DFT results

Q: What does r²SCAN+rVV10 give for the reaction Al(iBu)3 → C12H26Al* + H* (by C-H scission; Al(iBu)3 = triisobutylaluminium) at a full inhibitor layer of aniline (bound by aniline → C6H6N* + ½ H2; 5.4 per nm²), less one molecule per cell, on clean Cu(111) (1.48 nm² supercell)?
A: The reacting C-H distance at the transition state is 1.83 Å, the reacting H-Cu distance at the transition state is 3.01 Å and the reacting C-Cu distance at the transition state is 4.12 Å.

Q: What does r²SCAN+rVV10 give for the reaction Ru(EtCp)2 → C14H17Ru* + H* (by C-H scission, on the surface's metal atoms; Ru(EtCp)2 = bis(ethylcyclopentadienyl)ruthenium) at a full inhibitor layer of (dimethylamino)trimethylsilane (bound by SiMe3(NMe2) → SiC3H9* + C2H6N*; 1.1 per nm²), less one molecule per cell, on ruthenium (0001) surface with an ordered (2×2) oxygen adlayer in hcp hollows at 1/4 monolayer coverage (1.76 nm² supercell)?
A: The reacting C-H distance at the transition state is 1.65 Å, the reacting H-Ru distance at the transition state is 1.73 Å and the reacting C-Ru distance at the transition state is 2.11 Å.

Q: What does r²SCAN+rVV10 give for the reaction HfCp2Cl2 → C10H9Cl2Hf* + H* (by C-H scission; HfCp2Cl2 = dichlorobis(cyclopentadienyl)hafnium) at a full inhibitor layer of aniline (bound by aniline → C6H6N* + ½ H2; 2.7 per nm²) on bare W(110) (1.48 nm² cell)?
A: The reacting C-H distance at the transition state is 1.60 Å, the reacting H-W distance at the transition state is 1.78 Å and the reacting C-W distance at the transition state is 2.31 Å.